Computed values

According to DFT-PBEsol, trigonal Bi2Cl9Cs3 in #164 (remark: without LO-TO splitting) has a highest-frequency Γ mode without LO–TO splitting of 282 1/cm. According to N12, AuSn in P-6m2 has an electronic DOS in a window of about ±0.2 eV centered on the Fermi energy of 0.433 states/eV per atom and an average Fermi velocity of 10.47 10⁵ m/s. According to mBEEF, tetragonal InLu2OZr in #123 has an electronic DOS in a window of about ±0.2 eV centered on the Fermi energy of 0.605 states/eV per atom. According to DFT (r2SCAN), tetragonal AgBa2CuF2Te2 in #115 (at 1 GPa) has a minimum optical phonon frequency ω_min at the Γ point (imaginary modes negative) of 10.70 1/cm, an ε∞ (isotropic average) of 5.934 and a polarization-averaged long-wavelength refractive index of 2.436. According to optB88-vdW, tetragonal AlLaMgMn2 in #119 has a formation enthalpy of 0.06 eV per atom. At the mBJ level, tetragonal Al2GaInN4 in #82 (+3% biaxial strain in the (001) plane) shows a calculated direct gap Eg,dir of 2.870 eV. According to vdW-DF-C09, CaLa2Al2 in Cmmm has a formation enthalpy of -0.23 eV per atom. According to DFT (r2SCAN), trigonal Cd2HgTe3 in #156 has a minimum optical phonon frequency ω_min at the Γ point (imaginary modes negative) of 20.94 1/cm, an orientation-averaged phonon thermal conductivity at room temperature of 1.799 W m⁻¹ K⁻¹, a phonon thermal conductivity κph in the plane normal to c at room temperature of 1.885 W m⁻¹ K⁻¹, a c-axis lattice thermal conductivity at room temperature of 1.627 W m⁻¹ K⁻¹ and a Tr(κL)/3 at room temperature with zero isotopic mass variance of 1.811 W m⁻¹ K⁻¹.